Relaxed structures from a DFT study of interstitial H in amorphous In-Ge oxide (In:Ge = 5:1)

They can include metastable forms and reference structures, such as a clean host or a free molecule. Learned potentials proposed many of the starting structures, and made any amorphous part.

A periodic cell (Ge10HIn50O95, charge +1), relaxed in r2SCAN:
156
Lattice="12.7731 0 0 0 12.7731 0 0 0 12.7731" pbc="T T T"
In 4.234 1.953 0.047
O 12.402 8.968 0.023
In 1.226 0.544 0.083
O 1.67 6.604 0.062
O 4.179 4.191 0.271
O 4.677 6.665 0.342
O 3.201 9.414 0.367
O 6.25 1.05 0.5
O 0.61 4.078 0.528
In 9.262 5.05 0.609
O 6.106 8.932 0.646
O 12.102 1.107 0.794
O 11.019 6.226 0.823
O 0.882 11.296 0.758
Ge 4.45 8.299 0.85
O 7.363 3.861 1.02
In 9.132 11.097 1.069
In 8.362 1.892 1.212
O 10.028 3.272 1.372
In 0.322 5.985 1.52
O 9.484 8.959 1.505
In 12.09 3.056 1.727
In 7.78 7.731 1.74
In 2.874 11.261 1.655
O 9.541 0.261 1.766
In 0.157 9.813 2.068
O 7.331 11.171 2.118
O 1.893 0.587 2.241
O 4.167 2.32 2.159
In 6.212 0.161 2.414
In 3.661 4.579 2.35
O 11.18 10.906 2.363
O 0.607 7.846 2.524
O 8.508 5.88 2.554
O 4.054 8.134 2.575
H 9.69 3.454 2.785
O 4.464 11.847 2.767
In 11.332 0.185 2.863
O 2.266 6.05 2.894
O 5.413 5.468 3.087
O 2.032 9.837 3.128
Ge 2.806 1.743 3.16
O 7.304 1.893 3.158
In 7.152 4.19 3.152
O 12.14 4.895 3.151
Ge 2.295 7.912 3.171
O 2.107 3.373 3.388
O 11.94 2.049 3.501
O 7.027 8.325 3.516
O 9.363 3.696 3.736
In 10.176 5.673 3.844
In 10.379 9.506 3.75
In 7.096 10.374 4.036
In 5.268 7.41 4.206
O 10.72 7.557 4.171
O 6.416 12.41 4.577
O 3.503 1.192 4.673
In 0.804 4.485 4.731
O 12.263 9.535 4.736
O 9.049 10.708 4.652
In 4.376 11.953 4.848
O 12.72 12.395 4.833
O 10.173 0.549 4.909
O 3.022 7.779 4.863
In 10.572 2.616 5.05
O 5.181 9.7 4.998
O 6.739 3.666 5.105
In 7.294 1.489 5.413
O 0.683 6.487 5.551
In 0.925 10.68 5.61
O 9.294 5.838 5.802
O 6.385 6.51 5.751
O 2.852 11.171 5.891
O 11.916 3.847 5.954
In 11.771 7.842 5.998
Ge 11.457 12.76 5.971
O 4.293 4.526 6.201
Ge 5.988 4.825 6.19
Ge 2.021 7.387 6.287
In 3.729 2.415 6.441
O 1.887 3.613 6.412
O 7.377 9.487 6.38
O 8.967 2.659 6.503
In 8.206 7.505 6.562
O 5.624 1.465 6.75
Ge 5.649 9.719 6.719
O 9.964 8.737 6.75
In 9.031 10.807 6.797
O 1.049 8.777 6.854
O 11.025 11.457 7.043
O 8.143 0.021 7.116
O 5.239 11.356 7.243
O 11.724 1.187 7.299
In 8.963 4.661 7.445
O 2.559 1.131 7.6
In 0.208 2.968 7.551
O 2.94 6.843 7.624
O 6.827 4.561 7.724
O 5.326 8.355 7.691
In 3.037 11.892 7.849
O 0.898 11.41 7.864
In 2.727 4.87 8.128
O 11.562 7.155 8.091
In 6.295 0.159 8.249
O 0.62 5.107 8.172
In 9.242 1.526 8.272
O 8.649 6.606 8.464
O 4.032 3.301 8.595
O 10.166 3.567 8.821
O 8.895 10.161 8.821
In 10.295 8.633 8.949
In 1.073 9.532 8.915
In 12.043 12.265 8.898
O 3.16 10.055 8.982
O 7.356 2.002 9.216
Ge 12.665 6.313 9.161
O 0.832 2.443 9.434
In 5.948 3.584 9.407
In 2.882 1.83 9.643
In 4.59 8.56 9.554
O 11.808 10.144 9.641
O 3.925 12.758 9.638
O 10.186 0.277 9.665
O 0.697 7.664 9.929
O 7.015 12.183 10.063
O 2.324 4.684 10.316
Ge 10.579 4.139 10.439
In 8.929 11.391 10.416
O 11.916 5.334 10.459
In 7.998 6.6 10.482
O 6.602 8.186 10.554
O 6.298 5.217 10.652
O 3.4 7.574 10.835
O 9.733 7.882 10.832
O 5.196 2.296 10.981
O 1.514 10.245 10.976
O 5.101 10.16 11.042
In 3.386 11.268 10.994
O 12.695 12.76 10.995
In 6.912 1.114 11.219
In 0.756 3.595 11.235
O 9.201 4.835 11.221
O 11.422 2.908 11.339
Ge 6.536 9.479 11.734
In 12.351 10.785 11.704
In 10.832 0.899 11.816
O 2.274 2.064 11.787
In 3.244 5.716 11.787
In 1.638 8.343 11.815
O 8.809 1.42 11.985
O 7.977 10.37 12.047
O 10.348 11.493 12.075
In 6.115 5.121 12.713
In 10.578 7.991 12.67
O 3.312 12.515 12.698
O 7.796 6.562 12.761

A periodic cell (Ge10HIn50O95, charge +1), relaxed in HSE06:
156
Lattice="12.7731 0 0 0 12.7731 0 0 0 12.7731" pbc="T T T"
In 4.232 1.977 0.042
In 1.23 0.552 0.088
O 1.654 6.621 0.062
O 4.183 4.218 0.27
O 4.692 6.685 0.308
O 3.224 9.408 0.354
O 6.239 1.057 0.505
O 0.571 4.086 0.521
In 9.264 5.058 0.609
O 6.117 8.935 0.634
O 0.876 11.309 0.741
O 12.103 1.117 0.766
O 11.015 6.237 0.816
Ge 4.469 8.303 0.851
O 7.365 3.869 1.021
In 9.129 11.084 1.056
In 8.379 1.884 1.216
O 10.018 3.278 1.363
O 9.479 8.97 1.429
In 0.315 5.987 1.525
In 2.876 11.262 1.635
In 12.07 3.055 1.715
In 7.811 7.743 1.736
O 9.555 0.234 1.763
In 0.17 9.792 1.999
O 4.127 2.356 2.14
O 7.349 11.177 2.133
O 1.89 0.608 2.234
In 6.221 0.149 2.402
In 3.662 4.58 2.355
O 11.224 10.88 2.424
O 0.586 7.843 2.542
O 8.522 5.892 2.554
O 4.066 8.119 2.567
O 4.456 11.865 2.746
H 9.698 3.48 2.785
O 2.275 6.066 2.834
In 11.332 0.173 2.857
O 2.04 9.811 3.044
O 7.316 1.88 3.142
In 7.164 4.197 3.132
O 5.414 5.452 3.085
Ge 2.295 7.91 3.145
Ge 2.794 1.76 3.157
O 12.133 4.904 3.162
O 2.103 3.386 3.412
O 11.918 2.037 3.47
O 7.001 8.336 3.48
O 9.381 3.72 3.728
In 10.176 5.704 3.852
In 10.454 9.558 3.867
In 7.096 10.373 4.032
In 5.281 7.387 4.184
O 10.704 7.586 4.212
O 6.398 12.417 4.567
O 3.504 1.198 4.655
O 9.027 10.682 4.692
In 0.787 4.47 4.75
O 3.007 7.769 4.834
In 4.361 11.951 4.816
O 10.198 0.55 4.909
O 12.28 9.521 4.878
O 12.725 12.376 4.866
In 10.559 2.611 5.027
O 5.21 9.732 5.007
O 6.788 3.674 5.08
In 7.275 1.497 5.397
O 0.68 6.473 5.562
O 6.374 6.497 5.744
In 0.92 10.696 5.713
O 9.302 5.838 5.817
O 11.922 3.795 5.944
O 2.861 11.185 5.895
In 11.769 7.811 6.043
Ge 11.463 12.768 5.984
O 4.31 4.456 6.127
Ge 5.984 4.804 6.156
Ge 2.034 7.364 6.273
In 3.728 2.408 6.434
O 1.878 3.607 6.435
O 7.376 9.461 6.439
O 8.972 2.641 6.496
In 8.21 7.492 6.596
O 5.637 1.473 6.747
Ge 5.652 9.729 6.729
O 9.957 8.727 6.792
In 9.02 10.798 6.828
O 1.105 8.747 6.895
O 8.152 0.02 7.119
O 11.006 11.473 7.05
O 11.757 1.169 7.313
O 5.253 11.354 7.282
In 8.927 4.64 7.433
In 0.206 2.955 7.55
O 2.605 1.114 7.597
O 2.974 6.757 7.558
O 6.801 4.528 7.694
O 5.264 8.379 7.686
O 0.905 11.399 7.876
In 3.063 11.881 7.861
O 11.554 7.169 8.116
In 6.322 0.17 8.229
In 2.677 4.846 8.166
O 0.586 5.107 8.18
In 9.222 1.533 8.276
O 8.603 6.554 8.464
O 4.016 3.319 8.616
O 10.125 3.573 8.824
In 1.097 9.524 8.927
O 8.926 10.19 8.852
In 12.028 12.248 8.894
In 10.318 8.669 8.97
O 3.162 10.061 9.003
O 7.349 2.018 9.218
Ge 12.652 6.314 9.173
O 0.862 2.47 9.423
In 5.938 3.593 9.403
In 2.876 1.82 9.633
In 4.598 8.57 9.565
O 11.834 10.143 9.635
O 10.177 0.287 9.654
O 3.866 12.753 9.671
O 0.698 7.658 9.926
O 7.009 12.224 10.056
O 2.289 4.713 10.346
Ge 10.568 4.141 10.43
In 8.911 11.43 10.427
O 11.894 5.337 10.451
In 8 6.597 10.483
O 6.616 8.195 10.557
O 6.324 5.202 10.656
O 3.394 7.562 10.809
O 9.739 7.874 10.817
O 5.207 2.309 10.992
O 1.518 10.235 10.985
O 5.103 10.158 11.039
In 3.384 11.258 11.009
O 12.682 12.755 10.97
In 6.909 1.135 11.225
In 0.752 3.587 11.238
O 9.212 4.839 11.234
O 11.422 2.9 11.297
Ge 6.537 9.487 11.733
In 12.356 10.794 11.689
In 10.838 0.898 11.797
O 2.271 2.065 11.792
In 3.229 5.73 11.805
In 1.652 8.338 11.797
O 8.807 1.386 12
O 7.949 10.417 12.039
O 10.352 11.493 12.066
In 10.583 7.987 12.649
In 6.12 5.129 12.707
O 3.296 12.51 12.698
O 7.795 6.559 12.77
O 12.395 8.977 12.769

A periodic cell (Ge10HIn50O95, charge +1), relaxed in r2SCAN:
156
Lattice="12.7731 0 0 0 12.7731 0 0 0 12.7731" pbc="T T T"
In 1.213 0.562 0.092
In 4.214 1.975 0.062
O 1.62 6.538 0.066
O 12.436 8.96 0.076
O 0.194 4.198 0.303
O 4.174 4.199 0.288
O 4.658 6.667 0.374
O 3.192 9.397 0.384
O 6.163 1.075 0.494
In 9.249 5.067 0.623
O 6.121 8.937 0.639
O 12.132 1.183 0.823
O 11.098 6.184 0.769
O 0.873 11.319 0.785
O 10.08 3.215 0.874
Ge 4.467 8.311 0.863
O 7.369 3.867 1.043
In 9.17 11.138 1.092
In 8.445 1.933 1.27
O 9.521 8.975 1.502
In 2.885 11.291 1.644
In 0.385 6.095 1.67
In 7.789 7.788 1.716
O 9.624 0.292 1.819
In 11.88 3.09 1.82
In 0.178 9.851 2.118
O 7.366 11.214 2.123
O 1.912 0.608 2.245
O 4.179 2.353 2.183
In 6.214 0.191 2.405
In 3.745 4.608 2.405
O 11.193 10.905 2.416
O 8.528 5.964 2.507
O 0.642 7.91 2.64
O 4.121 8.197 2.605
O 2.344 6.124 2.847
O 4.485 11.845 2.751
In 11.391 0.174 2.932
O 12.199 4.88 3.118
O 5.501 5.498 3.086
O 2.088 9.882 3.12
Ge 2.811 1.773 3.164
O 7.331 1.87 3.164
In 7.276 4.196 3.182
Ge 2.364 7.99 3.207
O 2.113 3.417 3.362
O 7.089 8.368 3.526
O 11.984 2.054 3.56
O 9.383 3.749 3.612
In 10.381 9.471 3.778
In 10.135 5.654 3.852
In 7.114 10.416 4.044
O 10.809 7.512 4.137
In 5.338 7.432 4.202
O 6.387 12.415 4.588
O 3.499 1.192 4.668
O 9.067 10.695 4.68
In 0.782 4.428 4.758
O 12.261 9.545 4.777
In 4.34 11.925 4.826
O 10.146 0.572 4.923
O 3.042 7.804 4.894
O 12.698 12.428 4.881
In 10.455 2.667 4.961
O 5.204 9.701 5.003
O 6.71 3.656 5.096
In 7.292 1.482 5.416
O 0.699 6.452 5.564
In 0.862 10.713 5.722
O 9.275 5.879 5.815
O 6.378 6.511 5.768
O 11.863 3.828 5.926
O 2.83 11.135 5.891
Ge 11.415 0.033 6.003
In 11.777 7.816 6.009
O 4.262 4.52 6.145
Ge 5.959 4.822 6.173
Ge 2.021 7.381 6.295
In 3.76 2.406 6.431
O 1.863 3.566 6.42
O 7.382 9.492 6.426
O 8.925 2.65 6.503
In 8.192 7.52 6.607
Ge 5.65 9.713 6.73
O 5.663 1.485 6.78
O 9.976 8.732 6.766
In 9.049 10.799 6.83
O 1.031 8.752 6.884
O 8.159 0.007 7.14
O 11.043 11.467 7.057
O 5.237 11.346 7.253
O 11.678 1.195 7.356
In 8.918 4.659 7.416
In 0.148 2.962 7.526
O 2.695 1.073 7.592
O 2.917 6.815 7.639
O 6.789 4.565 7.716
O 5.303 8.347 7.693
O 0.906 11.409 7.904
In 3.073 11.837 7.858
In 2.695 4.839 8.112
O 11.555 7.144 8.108
O 0.578 5.055 8.211
In 6.309 0.148 8.254
In 9.247 1.529 8.281
O 8.629 6.594 8.479
O 4.051 3.326 8.569
O 10.146 3.589 8.764
In 1.066 9.51 8.947
O 8.923 10.178 8.863
In 12.046 12.277 8.94
In 10.308 8.643 8.977
O 3.149 10.01 8.999
Ge 12.645 6.297 9.182
O 7.371 2.007 9.272
O 0.938 2.335 9.32
In 5.956 3.587 9.417
In 3.003 1.793 9.63
In 4.585 8.528 9.569
O 10.184 0.283 9.691
O 11.824 10.141 9.668
O 3.944 12.692 9.665
O 0.683 7.636 9.96
O 6.986 12.165 10.07
O 2.312 4.681 10.304
Ge 10.539 4.123 10.396
O 11.893 5.308 10.475
In 7.998 6.59 10.492
O 6.611 8.187 10.542
In 8.926 11.437 10.452
O 6.274 5.209 10.683
O 9.76 7.857 10.847
O 5.102 2.253 10.927
O 3.389 7.548 10.858
In 0.75 3.492 11.038
O 1.512 10.216 11.006
In 3.373 11.235 11.019
O 12.692 12.765 11.036
O 11.443 2.813 11.105
O 5.086 10.127 11.065
In 6.853 1.087 11.245
O 9.178 4.816 11.196
Ge 6.553 9.485 11.72
In 12.363 10.784 11.74
O 2.238 2.113 11.82
In 3.235 5.691 11.797
In 1.631 8.31 11.849
In 10.814 0.924 11.889
O 8.742 1.186 12.067
O 7.988 10.371 12.058
O 10.377 11.485 12.11
H 12.22 4.747 12.749
O 7.798 6.579 12.745
In 10.61 7.987 12.683
O 3.283 12.531 12.686
In 6.121 5.142 12.753

A periodic cell (Ge10HIn50O95, charge +1), relaxed in HSE06:
156
Lattice="12.7731 0 0 0 12.7731 0 0 0 12.7731" pbc="T T T"
O 12.427 8.969 0.045
In 1.214 0.566 0.091
In 4.21 1.998 0.052
O 1.612 6.564 0.077
O 0.188 4.208 0.3
O 4.177 4.224 0.286
O 4.672 6.683 0.352
O 3.207 9.393 0.381
O 6.129 1.067 0.481
In 9.254 5.074 0.624
O 6.124 8.939 0.629
O 12.137 1.207 0.775
O 11.1 6.193 0.756
O 0.864 11.33 0.767
O 10.078 3.232 0.914
Ge 4.478 8.313 0.868
O 7.375 3.874 1.04
In 9.168 11.118 1.073
In 8.481 1.927 1.279
O 9.516 8.982 1.429
In 2.884 11.298 1.634
In 0.376 6.101 1.676
In 7.817 7.795 1.707
O 9.644 0.257 1.807
In 11.892 3.086 1.809
In 0.188 9.83 2.042
O 7.383 11.223 2.129
O 1.913 0.624 2.236
O 4.144 2.386 2.163
In 6.221 0.182 2.382
In 3.741 4.61 2.408
O 8.542 5.973 2.504
O 11.231 10.869 2.475
O 4.123 8.182 2.603
O 0.626 7.912 2.652
O 4.479 11.863 2.739
O 2.346 6.136 2.812
In 11.374 0.15 2.952
O 7.349 1.853 3.133
O 12.202 4.877 3.117
O 5.498 5.48 3.084
O 2.082 9.866 3.062
Ge 2.804 1.786 3.159
In 7.29 4.195 3.159
Ge 2.36 7.988 3.192
O 2.109 3.423 3.382
O 11.955 2.03 3.527
O 7.059 8.381 3.483
O 9.385 3.775 3.642
In 10.124 5.674 3.87
In 10.445 9.506 3.884
In 7.111 10.417 4.03
In 5.355 7.41 4.178
O 10.788 7.527 4.184
O 6.384 12.426 4.572
O 3.502 1.202 4.651
O 9.04 10.661 4.715
In 0.777 4.427 4.77
In 4.343 11.939 4.806
O 10.172 0.57 4.933
In 10.455 2.66 4.949
O 3.023 7.802 4.875
O 12.263 9.523 4.913
O 12.693 12.392 4.899
O 5.235 9.73 5.01
O 6.755 3.655 5.071
In 7.279 1.49 5.405
O 0.694 6.443 5.576
O 9.278 5.876 5.841
O 6.371 6.497 5.756
In 0.883 10.71 5.766
O 11.883 3.776 5.914
O 2.843 11.163 5.887
Ge 11.428 0.028 6.018
O 4.284 4.458 6.07
Ge 5.96 4.801 6.136
In 11.773 7.788 6.057
Ge 2.032 7.36 6.287
In 3.76 2.406 6.423
O 1.864 3.572 6.434
O 8.932 2.627 6.5
O 7.38 9.46 6.49
In 8.195 7.503 6.646
Ge 5.651 9.72 6.738
O 5.669 1.483 6.771
O 9.966 8.721 6.809
O 1.086 8.729 6.918
In 9.031 10.79 6.858
O 8.157 0.003 7.148
O 11.011 11.483 7.074
O 5.247 11.343 7.284
O 11.733 1.172 7.362
In 8.884 4.635 7.412
In 0.166 2.942 7.518
O 2.73 1.07 7.589
O 2.948 6.74 7.585
O 6.766 4.531 7.683
O 5.239 8.37 7.688
O 0.908 11.399 7.905
In 3.083 11.835 7.864
O 11.551 7.158 8.134
In 6.32 0.156 8.239
In 2.65 4.821 8.155
O 0.55 5.054 8.218
In 9.216 1.533 8.291
O 8.582 6.54 8.485
O 4.039 3.347 8.581
O 10.102 3.588 8.777
O 8.947 10.202 8.889
In 12.03 12.259 8.931
In 10.328 8.677 8.995
In 1.086 9.508 8.95
O 3.149 10.022 9.016
Ge 12.637 6.298 9.193
O 7.357 2.026 9.273
O 0.974 2.373 9.314
In 5.946 3.601 9.412
In 3.008 1.793 9.619
In 4.589 8.54 9.578
O 10.172 0.293 9.681
O 11.847 10.139 9.661
O 3.891 12.69 9.684
O 0.691 7.632 9.951
O 6.984 12.211 10.065
O 2.28 4.708 10.337
Ge 10.533 4.129 10.392
O 11.874 5.315 10.467
In 7.999 6.59 10.498
O 6.617 8.195 10.549
In 8.906 11.467 10.457
O 6.301 5.194 10.69
O 3.388 7.541 10.842
O 9.761 7.857 10.833
O 5.105 2.264 10.926
In 0.75 3.482 11.048
O 1.514 10.207 11.011
In 3.369 11.229 11.027
O 12.68 12.76 11.005
O 11.443 2.823 11.093
O 5.086 10.13 11.06
O 9.194 4.827 11.213
In 6.853 1.114 11.251
Ge 6.548 9.491 11.721
In 12.366 10.793 11.719
O 2.238 2.11 11.823
In 3.22 5.707 11.818
In 1.642 8.309 11.83
In 10.82 0.924 11.862
O 7.959 10.411 12.048
O 8.745 1.199 12.076
O 10.376 11.488 12.095
H 12.221 4.76 12.749
In 6.125 5.147 12.749
In 10.614 7.98 12.66
O 3.261 12.518 12.683
O 7.798 6.575 12.752
